Within r2SCAN, BaAg₂Ga₂ (P4/nmm) is found to have a resistivity times mean free path along worst axis of 28.9 ×10⁻¹⁶ Ω m².
Within r2SCAN, CuSnAs (P3m1) is found to have a field gradient Vzz (Cu) of 5.44 ×10²¹ V/m², a field gradient's asymmetry (Cu) of 0.00, a quadrupole coupling size (Cu) of 29.0 MHz, a highest NQR line (Cu) of 14.5 MHz, a field gradient Vzz (Sn) of 3.25 ×10²¹ V/m² and a field gradient's asymmetry (Sn) of 0.00.
NiPd6Cu5 (Cmmm) was studied in r2SCAN, where its site moments (Ni) equals 1.27 μB.
Within r2SCAN, La₃RhAg₂ (Cmmm) is found to have a unscreened plasma energy of free electrons of 3.52 eV, a least unscreened plasma energy over polarisations of 3.16 eV, a lowest plasmon of 10.85 eV, a sunlight absorbed by an opaque piece of 43 %, a daylight through a 10 nm film of 25 % and a width of hyperbolic range of 0.00 eV.
Within r²SCAN+rVV10, PbCdZnCl₆ (P-31c) is found to have a field gradient Vzz (Pb) of -0.97 ×10²¹ V/m², a field gradient's asymmetry (Pb) of 0.00, a field gradient Vzz (Cd) of 1.47 ×10²¹ V/m², a field gradient's asymmetry (Cd) of 0.00, a field gradient Vzz (Zn) of -0.088 ×10²¹ V/m² and a field gradient's asymmetry (Zn) of 0.00.
Within r2SCAN, CuNi₅Se₈ (F-43m) is found to have a volume of 18 Å³ per atom.
The 119Sn Mössbauer spectrum of La2Sn2O7 (Fd-3m) was studied in r2SCAN, where its isomer shift against CaSnO3 or SnO2 (Sn) equals 0.13 mm/s, its quadrupole splitting (Sn) equals -0.45 mm/s, its field gradient Vzz (Sn) equals 5.39 ×10²¹ V/m² and its field gradient's asymmetry (Sn) equals 0.00.
Within r²SCAN+U, NaNpSnBr₆ (P-31c) is found to have a mean Bader charge (Na) of 0.88 e, a mean Bader charge (Np) of 2.00 e, a mean Bader charge (Sn) of 1.26 e and a mean Bader charge (Br) of -0.69 e.